First-principles data

1. the reaction W(Cp)* → W* + (Cp)* on W(110): harmonic transition-state theory on RPBE//rev-vdW-DF2 (remark: no saddle, and the path may rise further) log10 of the forward rate constant in s⁻¹ at 200 °C 3.4, log10 of the forward rate constant in s⁻¹ at 300 °C 4.8, log10 of the forward rate constant in s⁻¹ at 400 °C 5.8, log10 of the reverse rate constant in s⁻¹ at 300 °C, per site at unit coverages 10.1